Calculated properties

Compound	Space group	measured	Method	Result
Tl2PtBr4	I4/m	-	HSE	calculated direct gap Eg^dir 2.42 eV
LiGaSiTe4	I-4	-	HSE	calculated direct gap Eg^dir 2.51 eV
β-KTe	P63/mmc	-	HSE	calculated direct gap Eg^dir 1.45 eV
CaO	P63/mmc	CaO (phase not stated): smallest direct gap = 6.88 eV (2 K, at X)	HSE	calculated direct gap Eg^dir 5.50 eV
CsAu	Fm-3m	CsAu (CsCl type, Pm-3m): density = 7.065 g/cm³	HSE	calculated direct gap Eg^dir 2.64 eV; theoretical density 5.29 g/cm^3; E_compound − E_competing phases 12 meV/atom
LuSeF	Pmmn	-	HSE	calculated direct gap Eg^dir 3.59 eV
Rb2K2H3(OH)	Fmm2	-	HSE	calculated direct gap Eg^dir 4.37 eV
CsPbBiS3	P3m1	-	HSE	calculated direct gap Eg^dir 1.77 eV; bandgap calculated with spin–orbit coupling (SOC) 1.12 eV
Li3LuF6	C2	-	HSE	calculated direct gap Eg^dir 9.42 eV
ScGa2O3(OH)3	Cm	-	r2SCAN+rVV10	calculated direct gap Eg^dir 4.77 eV
CoSbS	P213	CoSbS (pararammelsbergite type, Pbca): band gap = 0.5 eV (thermal gap, from data above 600 K, resistivity vs temperature)	HSE	calculated direct gap Eg^dir 1.58 eV
LiCrF6	R-3	-	r2SCAN+U	calculated direct gap Eg^dir 0.80 eV